Simulation summary

Task: estimate the PBEsol result for arsenic replacing selenium (As_Se) in Mg2 S1 Se1 (P-4m2) (site fraction 1/8).
Answer: energy of substitution 3.1 eV

Task: estimate the PBE result for the (100) surface plane of Ti1 W2 (C2/m) (slab thickness = 15.7 Å).
Answer: surface energy 2.9 J/m^2

Task: estimate the rev-vdW-DF2 result for a sheet of WO2F2 (Pmc21) (1 layer) (remark: doubtful).
Answer: mean nearest-neighbour distance 1.820 Å

Q: What does PBEsol give for a neutral Zn vacancy in Mn2ZnTe3 (P-3m1) (24-atom cell)?
A: The mean outward NN displacement Δr around the defect is 0.038 Å and the max. displacement of host atoms is 0.043 Å.

Q: What does PBE+D4 give for CdMg3ZnO5 (Cm) (remark: doubtful: it includes the strain energy of another functional's geometry)?
A: The enthalpy of formation is -2.1 eV/atom.

Task: estimate the PET-OMat-S (machine-learned potential) result for the (110) surface plane of half-Heusler HfNiSi (slab thickness = 4.0 Å).
Answer: surface energy 2.1 J/m^2

Task: estimate the PBE result for the neutral silicon vacancy (V_Si) in tetragonal WSi2 (I4/mmm) (Si-rich case, periodic cell with 27 atoms) (remark: doubtful: it includes the strain energy of another functional's geometry).
Answer: ΔEf 2.5 eV

Task: estimate the PBE result for the (110) surface plane of rock-salt ScN (slab thickness = 9.6 Å).
Answer: mean nearest-neighbour distance 2.120 Å, distance between the top and bottom atomic planes of the slab 7.746 Å and minimum interatomic distance 2.095 Å

Q: What does PBE give for Ge4 Si3 Sn1 (P-43m)?
A: The volume is 24 Å³/atom.

Task: estimate the r²SCAN+D3(BJ)-ATM result for the (110) surface plane of Ir1 La1 P1 (I4_1md) (slab thickness = 5.8 Å) (remark: doubtful: it includes the strain energy of another functional's geometry).
Answer: surface energy 1.3 J/m^2

Q: What does PBE+D3(BJ) give for a two-dimensional crystal of Ni1 P1 S3 (C2/m) (2-layer) (remark: not the ground state)?
A: The magnetic moment is 0.4 Bohr magnetons per atom.

Q: What does HSE06 give for a two-dimensional crystal of Se8 Sn3 Zr1 (P-3m1) (1 layer thick)?
A: The calculated minimum direct band gap is 0.953 eV.

Task: estimate the PBEsol result for the (001) surface plane of CrB-type VB (slab thickness = 5.9 Å).
Answer: work function φ 4.1 eV

Q: What does LDA give for the (111) surface plane of Co3 Fe1 (Pm-3m) (slab thickness = 6.0 Å)?
A: The magnetic moment is 1.9 Bohr magnetons per atom.

Task: estimate the SevenNet-l3i5 (machine-learned potential) result for the (100) surface plane of MnP-type NiSi (Pnma) (slab thickness = 10.4 Å).
Answer: surface energy 1.9 J/m^2

Task: estimate the AM05 result for fluorine replacing oxygen (F_O) (6-fold site) in Na1 O3 Ti2 (P-3m1) (x_F = 8.33%).
Answer: density of electronic states g(E) within roughly 0.4 eV on either side of the Fermi level 0.390 states/eV per atom

Q: What does WC give for Ge1 Hf1 O8 Si1 Ti1 (I-4m2)?
A: The effective mass of electrons is 0.38 m_0.

Q: What does rev-vdW-DF2 give for a two-dimensional crystal of Hf2 Se6 Zr1 (C2/m) (2-layer)?
A: The CBM depth below vacuum is 5.3 eV.

Q: What does PBEsol give for delafossite YCuO2 (R-3m)?
A: The a-axis lattice constant is 3.512 Å, the cell length c is 16.93 Å, the ρ_calc is 5.081 g/cm³, the mean nearest-neighbour distance is 1.922 Å and the minimum interatomic distance is 1.806 Å.
As measured, it has a = 3.533, c = 17.136 Å (delafossite).

Task: estimate the PBEsol result for the (010) surface plane of Al1 As3 Ga2 (Imm2) (slab thickness = 12.1 Å).
Answer: calculated band-gap energy 0.9 eV

Q: What does LDA give for Mn2 Ni1 Pt1 (Pmmm) (remark: doubtful)?
A: The a-axis lattice constant is 2.549 Å, the lattice constant b is 3.597 Å, the cell length c is 4.974 Å, the ρ_calc is 13.24 g/cm³, the mean nearest-neighbour distance is 2.273 Å and the minimum interatomic distance is 2.084 Å.

Q: What does PBE+D3(BJ) give for AlGaSb2 (P-4m2)?
A: The bulk modulus K is 53 GPa.

Task: estimate the PBEsol result for Ge1 Li1 O5 Ta1 (C2/c).
Answer: calculated band-gap energy 3.8 eV

Task: estimate the r2SCAN result for the (100) surface plane of Ag1 La1 Sb2 (P4/nmm) (slab thickness = 4.4 Å) (remark: doubtful: it includes the strain energy of another functional's geometry).
Answer: surface energy 0.8 J/m^2